DFT results

| compound | system | functional | remark | average linear lattice strain if the cell were allowed to relax [%] | dopant-induced linear strain normalized to dopant density [Å^3] | theoretical strain-induced band-gap shift (dopant lattice strain only) [eV] |
|---|---|---|---|---|---|---|
| Zn-doped GaP (F-43m, 7.7×10²⁰ cm⁻³, 3.12% of Ga sites substituted) | neutral dopants in a periodic supercell, undoped r2SCAN lattice parameters | r2SCAN | not checked against measurements | -0.037 | -0.48 | -0.002 |